Simulation summary

HSE06 gives Zr2TiNbN4 (space group P3m1) a density of states within about 0.2 eV of the Fermi level of 0.326 states/eV per atom. rVV10 gives AlAsC2Ti4 (space group P-6m2) (remark: doubtful: it includes the strain energy of another functional's geometry) an energy of formation of -0.76 eV per atom. HSE06 predicts that Ge3Pb2Si (space group Cm) has a volume of 27.7 Å³ per atom. PET-OMat-S (machine-learned potential) predicts that CuHfNiPt (space group F-43m) has a volume of 14.9 Å³ per atom. rev-vdW-DF2 gives AlN3ScY (space group P3m1) (+2.4% uniaxial strain along [1-100]) a volume of 11.5 Å³ per atom. HSE06+D3(BJ) gives 2H-NbSe2 (space group P63/mmc) (+3% biaxial strain in the (0001) plane) a density of states within about 0.2 eV of the Fermi level of 0.801 states/eV per atom, an energy relative to the unstrained cell of 24.74 meV/atom and a mean in-plane stress, positive in tension of 5.996 GPa. PBEsol predicts that CdKSb (space group P4/nmm) has an energy of formation of -0.39 eV per atom. HSE06 predicts that CPSc2 (space group R-3m) has a calculated band gap of 0.00 eV. WC gives AlCuNiTa (space group F-43m) (on the lattice of TaIrCuAl) a density of states within about 0.2 eV of the Fermi level of 0.504 states/eV per atom, a mean Fermi velocity of 4.201 10⁵ m/s and a largest spin moment on one atom of 0.000 μB. PBEsol predicts that Ru3Rh2Al5 (space group P2/m) has a resistivity at 300 K of 8.9 μΩ cm. AM05 predicts that YH2S2Cl (space group P21/m) has a volume of 18.3 Å³ per atom. N12 gives Ni5Sn (space group Cmmm) a net moment of 0.01 μB per atom.